Simulation summary

compound, symmetry, system, method, remark, result
a-InGaZnO (In:Ga:Zn = 3:1:1), -, "In atom (bonded to 6 O; to 5 O without the defect; 2.63 Å from the defect) at interstitial H (charge -1; as a hydroxyl; nearest metals In at 2.6 Å, Zn at 2.8 Å, In at 2.8 Å, In at 2.9 Å and In at 3.0 Å)", LAK on r2SCAN geometries, "such values missed their lab check, which had only other elements; a learned potential made the glass; it may ionize in a larger cell; metals trap two of the electrons, and in HSE06 such forms are almost never as stable as charge +1; includes a lasting rearrangement of the glass", quadrupole coupling constant C_Q of ¹¹⁵In -247 MHz
gaseous Te(OH)2, -, name: dihydroxotellurium, binary-encounter-Bethe (BEB) theory on Hartree-Fock orbitals with an ωB97M-V threshold, this method missed its lab check, maximum total electron ionization cross section σ_max 8.00 Å²
surface reaction SiCl4(a) → SiCl3(a) + Cl(a) on the Si termination of TaSi2(10-12) in the presence of 11.8 preadsorbed Si atoms per nm², -, supercell area of 1.53 nm², optB88-vdW//rev-vdW-DF2, the same calculation in rev-vdW-DF2 missed its lab check on clean surfaces' barriers; DFT didn't follow the whole path; it binds differently on the clean surface, "transition-state energy relative to that on the clean surface, both referenced to the gas phase -0.07 eV"
Ga2O3 with an amorphous structure, -, "O atom (neighbours Ga at 1.86 Å (which has 4 O), Ga at 1.93 Å (5 O), Ga at 2.02 Å (5 O); 2.68 Å from the defect) at an O vacancy with one H 2.9 Å away (charge 0; as H on metal; the missing O was bonded to 3 Ga; the metals nearest to the vacant site are Ga at 1.4 Å, Ga at 1.8 Å, Ga at 2.6 Å, Ga at 3.4 Å and Ga at 3.5 Å)", r²SCAN, a learned potential made the glass; this form is never the stable one in HSE06, l = 0 component of the spin population in the atom's PAW augmentation sphere 0.010 electrons; on-site p spin magnetisation within the PAW radius 0.118 electrons
gaseous BO(OH), -, name: hydroxooxoboron, binary-encounter-Bethe (BEB) theory on G0W0 levels//ωB97X-D3(BJ), not checked against measurements, ⟨σ_ion v⟩ for Maxwellian electrons at kT_e = 2 eV 3.6e-17 m³/s; ⟨σ_ion v⟩ for Maxwellian electrons at kT_e = 3 eV 4.5e-16 m³/s; ⟨σ_ion v⟩ for Maxwellian electrons at kT_e = 5 eV 4e-15 m³/s; ⟨σ_ion v⟩ for Maxwellian electrons at kT_e = 10 eV 2.6e-14 m³/s
amorphous In-Ga-Zn oxide (In:Ga:Zn = 1:4:1), -, O atom (of those within 4 Å) whose 1s level changes most at an O vacancy holding one H (charge +1), r²SCAN, such values missed their lab check; a learned potential made the glass; some sites include a lasting rearrangement of the glass, "mean abs(C_Q) of ¹⁷O over 24 sites 4.87 MHz; ¹⁷O C_Q magnitude (min of 24 sites) 2.42 MHz; maximum absolute nuclear quadrupole coupling constant C_Q of oxygen-17 among 24 sites 6.70 MHz; ¹⁷O NQCC (C_Q) magnitude scatter (1σ, N = 24 sites) 1.17 MHz; ¹⁷O NMR quadrupolar coupling magnitude abs(C_Q), averaged over the 3 sites with 2 O–Ga and 1 O–Zn bonds each 4.87 MHz; size of the quadrupole coupling C_Q of ¹⁷O, mean over the 9 sites where it's bonded to 3 Ga 5.72 MHz"
amorphous InZnO_x (In/Zn = 1/1), -, "In atom (bonded to 6 O; 3.75 Å from the defect) at an O vacancy holding one H (charge +1; as H on metal; the missing O was bonded to 2 In and 2 Zn; nearest metals Zn at 1.9 Å, In at 2.1 Å, Zn at 2.6 Å, In at 3.0 Å and In at 3.6 Å)", r²SCAN, "not checked against measurements; a learned potential made the glass; without the cell's charged background, about 0.2 eV higher per unit of positive charge; with the core hole its sign may differ", "In 1s XPS binding energy shift (initial-state approximation) referenced to the mean of all In sites in the defect-free film 0.27 eV; In 1s binding energy shift in the initial-state approximation, relative to the same atom without the defect 0.04 eV"
hexagonal molybdenum phosphide, "P-6m2, hexagonal", "B bound to the Mo vacancy, B with 3 P and 3 Mo neighbors, incl. vacancy formation, μ_B from B2H6 with H2 released, μ_Mo from pure Mo", PBEsol on rescaled r2SCAN geometries, not checked against measurements, E_sol (no ZPE) 4.01 eV; dissolution energy with r2SCAN zero-point correction 3.68 eV
"HfO2(-111) (monoclinic, hydroxylated, terminal OH 2.3/nm², bridging OH 2.3/nm²)", -, "band of the Hf-O stretch of OH bonded to Hf (mixed with the motion of the slab's own bonds; one mode per cell) at the reacting site before the step O-H* + Ru(EtCp)(dmpd) → O-Ru(EtCp)* + Hdmpd (dmpd = 2,4-dimethylpentadienyl), 1.3 nm² surface cell", rev-vdW-DF2, "not checked against measurements; less sure, as it couples to atoms that were held", out-of-plane IR intensity per cell 21 km/mol
outward diffusion of Cl at the Rh(110) surface, -, "1.6 Cl atoms/nm², from its most stable site 2.15 to 4.3 Å deep to that on the surface", RPBE + harmonic transition-state theory on rescaled rev-vdW-DF2 geometries and vibrations, "not checked against measurements; metastable, as a structure with a displaced host atom lies over 1 eV lower; a lower route may have been missed", lg(k/s⁻¹) at 200 °C 10.7; lg(k/s⁻¹) at 300 °C 11.1; lg(k/s⁻¹) at 400 °C 11.4
diffusion of the pair of substitutional P and a vacancy on Ni sites along the Σ5 (210)[001] symmetric tilt grain boundary in CsCl-type NiAl, -, -, r²SCAN, "not checked against measurements; the defect's lowest form includes an antisite, and might come apart; a path might leave an antisite behind; a lower path may exist", "migration barrier along [001] 1.07 eV; migration barrier along [1-20] 2.45 eV; lowest activation energy for migration along the boundary minus that in the bulk -0.91 eV; migration barrier in the easiest direction minus the bulk's, plus the segregation energy -2.65 eV"
amorphous GaZnO_x (Ga/Zn = 1/2), -, "O atom (bonded to 2 Ga and 2 Zn; 3.93 Å from the defect) at an O vacancy (charge 0; the missing O was bonded to 1 Ga and 2 Zn; nearest metals Zn at 1.3 Å, Ga at 1.6 Å, Zn at 1.7 Å, Zn at 3.4 Å and Ga at 3.5 Å)", r²SCAN, not checked against measurements; a learned potential made the glass; with the core hole its sign may differ, "O 1s XPS binding energy shift (initial-state approximation) referenced to the mean of all O sites in the defect-free film 0.21 eV; O 1s binding energy shift in the initial-state approximation, relative to the same atom without the defect -0.12 eV"
C, Fd-3m, "Mg on C's site next to interstitial H, charge +1, spin 1, about C3v symmetry, nucleus: C with 1 H at 1.01 Å and 3 C at 1.51 Å, 2.94 Å from the atom with the most spin", PBEsol on HSE06 geometries, -, isotropic HFCC for ¹³C -4.18 MHz; axial component b of the carbon-13 hyperfine tensor (A∥ = a + 2b) -0.28 MHz; ∫(ρ↑ − ρ↓) dV over the atom's Voronoi cell 0.002 electrons
reaction Pt(CH3)2(CO)2* → Pt(CH3)(CO)2* + CH3* on Si-terminated PtSi(011) (axes b < a < c) precovered with 3.8 N(CH3)2 per nm², -, supercell area of 1.58 nm², harmonic transition-state theory on r2SCAN+rVV10//rev-vdW-DF2, "the same calculation in rev-vdW-DF2 missed its lab check on clean surfaces' barriers; may be too fast, as any rise to the separated fragments isn't counted", log10(kf/s⁻¹) at 200 °C 8.3; log10(kf/s⁻¹) at 300 °C 9.1; log10(kf/s⁻¹) at 400 °C 9.7; log10 of the unblocked reaction probability per gas-surface encounter at 300 °C (no blocking by the layer) -0.5
amorphous In-Ga-Zn oxide (In:Ga:Zn = 1:3:6), -, "Zn atom (neighbours O at 1.95, 1.97, 2.08 and 2.11 Å; nearest metal Zn at 2.77 Å; 2.52 Å from the defect) at an O vacancy holding one H (charge 0; as H on metal; the missing O was bonded to 1 Ga and 3 Zn; nearest metals Zn at 1.5 Å, Ga at 2.0 Å, Zn at 2.5 Å, Ga at 3.1 Å and Zn at 3.1 Å)", HSE06 on r2SCAN geometries, not checked against measurements; a learned potential made the glass; the isotropic part lacks core polarization; this form is never the stable one in HSE06, contact hyperfine coupling to the Zn-67 nucleus 9.0 MHz; smallest-magnitude principal value of the ⁶⁷Zn hyperfine tensor 7.8 MHz; principal ⁶⁷Zn HFCC (middle in magnitude) 8.0 MHz; largest-magnitude principal value of the ⁶⁷Zn hyperfine tensor 11.1 MHz
the reactant complex of the gas-phase oxidative addition MoBr4 + CH3OH → MoH(CH3O)Br4, -, triplet, PW6B95-D3(BJ)//ωB97X-D3(BJ), not checked against measurements, 298 K enthalpy referenced to the isolated reactants -64.3 kJ mol⁻¹
diamond-cubic germanium, "Fd-3m, cubic", "pair made of As on a lattice site and an O interstitial defect (As_Ge–O_i), at the measured lattice, charge +1, C1 symmetry, local vibrational mode: the 2nd highest of 2", HSE06, -, "harmonic vibrational frequency (64-site supercell, single k-point) 439 cm^-1"
amorphous Ga-Zn oxide (Ga:Zn = 5:1), -, "Ga atom (bonded to 5 O at 1.85 to 2.25 Å), defect-free, quenched sample 5", LAK on r2SCAN geometries, "such values missed their lab check; a learned potential made the glass; the sign means little, as η is near 1", ⁷¹Ga QCC (C_Q) 20.2 MHz
RuAl(110)-supported Fe_2 cluster (bare support), -, most stable of the structures adsorbed flat, PBEsol, its magnetic state differs between methods, "r_min(Fe-Fe) within the cluster 2.98 Å; minimum distance to surface Ru atoms 2.31 Å; total Bader charge of the cluster 0.11 e; μ_spin(cluster), Hirshfeld 0.0 μB; adhesion energy relative to the free cluster frozen in its supported geometry (positive = bound) 8.16 eV"
cubic platinum dialuminide, "Fm-3m, cubic", "Na substitutional on Al (Na_Al), chemical-potential range limited by precipitation of the pure elements or by vacancies forming spontaneously, without other compounds as competing phases", optB86b-vdW on r2SCAN geometries, not checked against measurements, heat of solution of bulk sodium at the Pt-rich limit 0.51 eV; heat of solution of bulk sodium at the Al-rich limit 1.84 eV
reaction Ta(NH3)Cp(CO)2* → TaCp(CO)2* + NH3* on N-terminated ε-TaN(10-11), -, -, rev-vdW-DF2, further bonds break past the saddle, "length of the breaking Ta-N bond in the transition state 3.09 Å; transition-state imaginary-mode wavenumber with immobile slab atoms, sign dropped 160 cm^-1; net Bader charge of the adsorbate at the transition state -1.23 e; E_ZPE(TS) − E_ZPE(IS) -0.06 eV"
cubic Y2O3, Ia-3, "Ge on Y's site, on the Y site with 6 O neighbours at a mean 2.28 Å, net spin 0 μB at charge -1 and 1 μB at charge -2, in a metastable form at charge -1", DD-r2SCAN, "one vibration describes it poorly; the carrier changes its orbital on the way; the host also self-traps holes; such barriers missed their lab check, and real ones can be far lower", Marcus barrier for hole capture in charge state -2 2.43 eV
anatase-phase TiO2 in which 1 La and 1 V replace Ti atoms in a cell of 16 formula units, -, "energetically preferred among sampled configurations, mechanically free, P1 structure, axes a ≤ b of the anatase parent cell", PBEsol on r2SCAN+rVV10 geometries, not checked against measurements, average Born effective charge of La along the a axis 4.74 e; mean Born effective charge Z*bb of La 3.94 e; mean lanthanum Born dynamical charge along c 4.88 e; average Born effective charge of O along the a axis -3.11 e; mean Born effective charge Z*bb of O -2.98 e; mean oxygen Born dynamical charge along c -2.77 e
H3PO4-assisted hydrolysis of the Si–O bond in SiF3-OZr(OH)3 (zirconium silicate cluster model) in aqueous solution, -, "3 additional explicit water molecules, 1 M etchant, associative mechanism", LC-ωPBE-D3(BJ)/SMD//B3LYP-D4, "this method missed its lab check; the metal has fewer neighbors than in many solids, so may react far more easily than its film; the metal may hold too few waters; forms with a further bridge, which can be much lower, were left out", "ΔG‡ at 25 °C (maximum rise in G from the reactants or any prior on- or off-path minimum) 49.5 kJ mol⁻¹; log₁₀(k_TST/s⁻¹) per bond (25 °C, [etchant] = 1 M) 4.1"